Q: What does DFT (PBEsol) give for SrSbS$_4$ in P$\bar{1}$ (+1.5% biaxial strain in the (001) plane)?
A: The conduction-band effective mass is 0.44 m₀.

Q: What does r²SCAN+D4 give for C$_{11}$H$_{13}$ClN$_2$O in P$\bar{1}$ (+1.5% uniaxial strain along [100], other dimensions held) (remark: doubtful)?
A: The conduction-band effective mass is 4.94 m₀.